We ran HSE06 on the Sn_{Hf}–Al_{Hf} center in monoclinic HfO₂ [No. 14] (charge 0, spin 1/2, about C1 symmetry, nucleus: O with 1 Sn at 2.04 Å and 2 Hf at 2.07 to 2.17 Å, 2.77 Å from the atom with the most spin) (remark: a lower, rearranged state exists) and found that its integrated p spin density inside the atomic PAW sphere is 0.027 electrons.
We ran HSE06 on the Sc_{Ga}–Mn_{Ga} center in wurtzite GaN (charge +1, spin 3/2, about Cs symmetry, nucleus: N with 1 Mn at 1.96 Å and 3 Ga at 1.97 to 1.98 Å, 1.96 Å from the atom with the most spin) and found that its integrated p spin density inside the atomic PAW sphere is 0.036 electrons.
We ran HSE06 on the Hᵢ–Li_{Al} center in wurtzite AlN [No. 186] (charge 0, spin 1/2, about Cs symmetry, nucleus: N with 3 Al at 1.82 to 1.85 Å and 1 Li at 1.89 Å, 3.41 Å from the atom with the most spin, mean of 2 alike) and found that its integrated p spin density inside the atomic PAW sphere is 0.018 electrons.
When F on O's site next to Y on Zr's site in monoclinic ZrO2 [P21/c] (charge +1, spin 1/2, on the O site with 3 Zr at a mean 2.09 Å, about C1 symmetry, nucleus: O with 3 Zr at 2.05 to 2.18 Å, 2.82 Å from the atom with the most spin) is calculated with HSE06, the integrated p spin density inside the atomic PAW sphere is 0.039 electrons.
When the Si_{B}–C_{N} center in h-BN [No. 194] (at the measured lattice, charge +1, spin 1/2, about Cs symmetry, nucleus: N with 3 B at 1.44 to 1.46 Å, 2.57 Å from the atom with the most spin, mean of 2 alike) is calculated with HSE06, the integrated p spin density inside the atomic PAW sphere is 0.016 electrons.
We ran HSE06 on the Mg_{Al}–Hf_{Al} center in α-Al₂O₃ [No. 167] (charge -1, spin 1/2, about C3 symmetry, nucleus: O with 4 Al at 1.86 to 1.98 Å, 3.37 Å from the atom with the most spin, mean of 3 alike) and found that its integrated p spin density inside the atomic PAW sphere is 0.005 electrons.